First-principles data

We ran DFT-HSE06 on Mg2ScTaO6 (space group R3) (+0.75% biaxial strain in the (0001) plane) and found that its calculated band gap is 6.11 eV. We ran HSE12s on molybdenum diselenide (MoSe$_2$) (space group R$\bar{3}$m) and found that its calculated band gap is 0.00 eV. In experiments on MoSe2 (P63/mmc), the band gap is 1.1 eV (indirect). When SbSeBr (space group P63mc) (on the lattice of SbSeCl) is calculated with HSE06+D3(BJ), the calculated band gap is 1.09 eV. In experiments on unstrained SbSeBr (Pnma), the band gap is 1.92 eV (single crystal, photoconductivity spectrum). When CuAlS2 (space group P-4m2) (at 9 GPa) is calculated with AM05, the calculated band gap is 1.74 eV. As measured, CuAlS2 (chalcopyrite, I-42d) at ambient pressure has a band gap of 3.46 eV.